Simulation summary

| Crystal | Space group | Functional | Result |
|---|---|---|---|
| PbSrCs2Cl6 | #225 | DFT-HSE06 | calculated bandgap 5.27 eV |
| HgLaNaF6 | #143 | DFT-r2SCAN | electron density-of-states effective mass 0.69 mₑ; CB effective density of states at room temperature 1.5e+19 per cm³; CB1–CB2 separation 3.11 eV; effective mass of holes 6.4 mₑ; density of states effective mass of holes 14 mₑ; Nv at room temperature 1.2e+21 per cm³ |
| AlZnNi2 | #123 | DFT-r2SCAN | interband ε2 at 3 eV 5.9; interband ε2 at 5 eV 7.5 |
| NbPaK2O6 | #99 | DFT-r2SCAN | cell volume per atom 14.9 Å^3/atom |
| PdAu2F6 | P-1 | r²SCAN+rVV10 | elastic stiffness constant C24 4.5 GPa; elastic stiffness constant C25 -8.4 GPa; elastic stiffness constant C26 0.4 GPa; elastic stiffness constant C34 11.2 GPa; elastic stiffness constant C35 -27.1 GPa; elastic stiffness constant C36 -14.7 GPa |
| Bi4Pd2Ni | #12 | DFT-r2SCAN | L* value 86; CIE 1976 a* coordinate 0.00; b* (CIELAB color) 3; CIELAB chroma C* 3 |
| Mo4N3 | #44 | DFT-r2SCAN | Mo 4d orbital occupancy per atom 4.7; molybdenum 4d band centre (filled states only, Fermi level at zero) -3.64 eV; N 2p orbital occupancy per atom 4.0; nitrogen 2p band centre (filled states only, Fermi level at zero) -6.12 eV |
| Y2BaK7B15O30 | #155 | DFT-r2SCAN | bulk modulus 55 GPa |